First-principles data

With r²SCAN, we obtain for RuPt(112̄0) surface in P6̄m2, #187 (film thickness 9.6 Å) a surface energy of 2.5 J/m².

Calculations on ThCr2Si2-type BaRh₂As₂(101) surface in I4/mmm, #139 (film thickness 3.8 Å) with rev-vdW-DF2 yield a surface energy of 1.1 J/m².

With MACE-MPA-0 (machine-learned potential), we obtain for the (0001) surface of hcp Ni in P63/mmc (16.1 Å film) a surface energy of 2.6 J/m². Measurements on Ni (Fm-3m) find a mean surface energy of 2.28 J/m² (solid-vapor surface).

Calculations on PdPtTe₂(112̄0) surface in R3m, #160 (film thickness 8.0 Å) with revPBE (remark: doubtful: it includes the strain energy of another functional's geometry) yield a surface energy of 0.4 J/m².

With EAM (force field), we obtain for WMo₂(0001) surface in P3̄m1, #164 (film thickness 8.2 Å) a surface energy of 2.9 J/m².

With PBEsol, we obtain for the (10-10) surface of Hf2TiC3 in P-3m1 (8.3 Å film) a surface energy of 4.2 J/m².

With WC, we obtain for rock salt BaS(110) surface (film thickness 13.3 Å) (remark: doubtful: it includes the strain energy of another functional's geometry) a surface energy of 0.7 J/m².

Calculations on TaNb₂C₃(001) surface in I4/mmm, #139 (film thickness 6.7 Å) with r²SCAN (remark: doubtful: it includes the strain energy of another functional's geometry) yield a surface energy of 1.6 J/m².

With r²SCAN, we obtain for orthorhombic PdSi(010) surface (film thickness 3.5 Å) (remark: doubtful: it includes the strain energy of another functional's geometry) a surface energy of 1.4 J/m².

With rVV10, we obtain for PtNiSi₂(010) surface in Pmc2₁, #26 (film thickness 17.6 Å) (remark: doubtful: it includes the strain energy of another functional's geometry) a surface energy of 2.1 J/m².

Calculations on HfZr₂N₃(001) surface in I4/mmm, #139 (film thickness 20.6 Å) with MACE-MPA-0 (machine-learned potential) yield a surface energy of 1.4 J/m².

Calculations on Ca₂PI(112̄0) surface in R3̄m, #166 (film thickness 17.2 Å) with PBE yield a surface energy of 0.7 J/m².

Calculations on FeGa(110) surface in Pm3̄m, #221 (film thickness 10.2 Å) with r²SCAN yield a surface energy of 0.8 J/m².

Calculations on PtNiGeSi(010) surface in Pmc2₁, #26 (film thickness 11.8 Å) with PBE (remark: doubtful: it includes the strain energy of another functional's geometry) yield a surface energy of 1.6 J/m².

Calculations on Co₂AlBi(001) surface in P2₁, #4 (film thickness 15.0 Å) with PBE yield a surface energy of 0.8 J/m².

Calculations on the (11-20) surface of wurtzite ZnS in P63mc (9.5 Å film) with PBEsol yield a surface energy of 0.5 J/m².

Calculations on SnGe₄Te₅(010) surface in Cm, #8 (film thickness 6.3 Å) with PBEsol (remark: doubtful: the cell's symmetry or starting geometry may have kept it from a lower structure) yield a surface energy of 0.4 J/m².

With SevenNet-0 (machine-learned potential), we obtain for Y₂HfO₅(001) surface in Cmcm, #63 (film thickness 10.9 Å) a surface energy of 1.2 J/m².

Calculations on trigonal Y₂O₂S(112̄0) surface (film thickness 5.6 Å) with PBEsol yield a surface energy of 1.3 J/m².

With PW91, we obtain for Ba₂N(101̄1) surface in R3̄m, #166 (film thickness 16.8 Å) (remark: doubtful: it includes the strain energy of another functional's geometry) a surface energy of 0.2 J/m².

With r²SCAN, we obtain for the (110) surface of AgInS2 in Pna21 (10.6 Å film) a surface energy of 0.5 J/m².

With LDA, we obtain for CoCuAl(110) surface in F4̄3m, #216 (film thickness 9.7 Å) (remark: doubtful: it includes the strain energy of another functional's geometry) a surface energy of 1.6 J/m².

With PBEsol, we obtain for Ti₂Ni₂GeSi(010) surface in P2₁/m, #11 (film thickness 5.5 Å) a surface energy of 2.6 J/m².

Calculations on WNb(010) surface in Cmmm, #65 (film thickness 18.2 Å) with r²SCAN (remark: doubtful: it includes the strain energy of another functional's geometry) yield a surface energy of 2.8 J/m².